Computed values

Q: What does SevenNet-0 (machine-learned potential) give for monoclinic Ni5V in No. 12?
A: The formation energy per atom is -0.2 eV/atom.

Q: What does r2SCAN+D4 give for a sheet of Bi2Sb4SeTe8 in C2/m (1 layer) (remark: doubtful: it includes the strain energy of another functional's geometry)?
A: The formation energy per atom is -0.2 eV/atom.

Q: What does r2SCAN+SOC give for trigonal HfN4NbTa2 in No. 156 (remark: doubtful: it includes the strain energy of another functional's geometry)?
A: The formation energy per atom is -1.4 eV/atom.

Q: What does MACE-MPA-0 (machine-learned potential) give for monoclinic Ba2CuIrO2S4 in No. 12?
A: The formation energy per atom is -1.2 eV/atom.

Task: estimate the r2SCAN result for monoclinic Al4Ga2Pd3Ru3 in No. 12.
Answer: formation energy per atom -0.8 eV/atom

Task: estimate the PBEsol result for Ag2Au3In in C2.
Answer: formation energy per atom -0.1 eV/atom

Q: What does PET-OMat-S (machine-learned potential) give for monoclinic K2OsBr6 (potassium hexabromoosmate(IV)) in No. 12?
A: The formation energy per atom is -1.0 eV/atom.

Task: estimate the HSE06 result for orthorhombic BeTe2Zn in No. 33.
Answer: formation energy per atom -0.5 eV/atom